When Nb_6 on the (101) surface of α-cristobalite SiO₂ bearing 4.9 F atoms per nm² (lowest-energy geometry found, no chemical reaction with the support) is calculated with DFT-PBEsol (remark: the same calculation in r2SCAN+rVV10 missed its lab check; rests on an intact structure that is metastable against reacting with the surface; the program warned about an electronic state), the cluster binding energy per atom with respect to atoms in vacuum (> 0 if bound) is 5.02 eV.

We ran DFT-PBEsol on Sn ad-cluster of 6 atoms on Rh(111) (lowest-energy geometry found, no chemical reaction with the support) (remark: the same calculation in r2SCAN+rVV10 missed its lab check; a larger cell may hold a lower, longer shape; the program warned about an electronic state) and found that its cluster binding energy per atom with respect to atoms in vacuum (> 0 if bound) is 5.09 eV.

We ran DFT-PBEsol on a 4-atom Nb cluster on TiN(111) terminated by a complete NH layer at the positions of the next N layer (lowest-energy geometry found, no chemical reaction with the support) (remark: the same calculation in r2SCAN+rVV10 missed its lab check; a much lower form may have been missed; a larger cell may hold a lower, longer shape; rests on an intact structure that is metastable against reacting with the surface; the program warned about an electronic state; an idealized termination) and found that its cluster binding energy per atom with respect to atoms in vacuum (> 0 if bound) is 6.03 eV.

When Sb4 supported on 4H-SiC(0001) with one H bonded to every surface Si atom (lowest-energy geometry found, no chemical reaction with the support) is calculated with DFT-PBEsol (remark: the same calculation in r2SCAN+rVV10 missed its lab check), the cluster binding energy per atom with respect to atoms in vacuum (> 0 if bound) is 2.66 eV and the splitting energy into 2-atom + 2-atom adsorbed clusters is 3.49 eV.

When a 3-atom Bi cluster on θ-TaN(0001) with a full layer of NH in the sites of the next N (lowest-energy geometry found, no chemical reaction with the support) is calculated with r2SCAN+rVV10 (remark: this method missed its lab check; the program warned about an electronic state; the slab's magnetism may be an artefact; an idealized termination), the cluster binding energy per atom with respect to atoms in vacuum (> 0 if bound) is 1.75 eV.

We ran DFT-PBEsol on Nb_2 cluster on monolayer MoSe₂ (lowest-energy geometry found, no chemical reaction with the support) (remark: the same calculation in r2SCAN+rVV10 missed its lab check; rests on an intact structure that is metastable against reacting with the surface; the program warned about an electronic state) and found that its cluster binding energy per atom with respect to atoms in vacuum (> 0 if bound) is 3.94 eV.

When 2-atom Sb cluster on the clean buckled-dimer Ge(100)-p(2×2) surface (lowest-energy geometry found, no chemical reaction with the support) is calculated with rev-vdW-DF2 (remark: the same calculation in r2SCAN+rVV10 missed its lab check; a cluster changed between flat and heaped in this method), the cluster binding energy per atom with respect to atoms in vacuum (> 0 if bound) is 3.17 eV.

We ran HSE06+D3(BJ)//r2SCAN+rVV10 on a 6-atom Co cluster on monolayer MoTe2 (lowest form found, unreacted with the surface) (remark: the same calculation in r2SCAN+rVV10 missed its lab check; a larger cell may hold a lower, longer shape; rests on an intact structure that is metastable against reacting with the surface; the flat form isn't level) and found that its cluster binding energy per atom with respect to atoms in vacuum (> 0 if bound) is 2.08 eV.

When 5-atom Nb cluster on a free-standing MoS₂ monolayer with 1/16 of the top-layer S atoms removed (lowest-energy geometry found, no chemical reaction with the support) is calculated with DFT-PBEsol (remark: the same calculation in r2SCAN+rVV10 missed its lab check; rests on an intact structure that is metastable against reacting with the surface; the program warned about an electronic state), the cluster binding energy per atom with respect to atoms in vacuum (> 0 if bound) is 5.82 eV.

When a 3-atom Sb cluster on monolayer 1T-PtSe2 (lowest form found, unreacted with the surface) is calculated with r2SCAN+rVV10 (remark: this method missed its lab check), the cluster binding energy per atom with respect to atoms in vacuum (> 0 if bound) is 2.03 eV.

We ran HSE06+D3(BJ)//r2SCAN+rVV10 on a 4-atom Mn cluster on bare Si(100), with buckled dimers (p(2×2)) (lowest form found, unreacted with the surface) (remark: the same calculation in r2SCAN+rVV10 missed its lab check; its magnetic state differs between methods; the flat form isn't level) and found that its cluster binding energy per atom with respect to atoms in vacuum (> 0 if bound) is 2.77 eV.